Simulation summary

[r2SCAN with semicore states] low-density amorphous InGaZnO4 (5.24 g/cm³), Zn atom (bonded to 4 O at 1.92 to 2.22 Å), non-defective cell, melt-quench realization 2 (remark: such values missed their lab check; a learned potential made the glass; the sign means little, as η is near 1): zinc-67 quadrupolar coupling C_Q = 28.7 MHz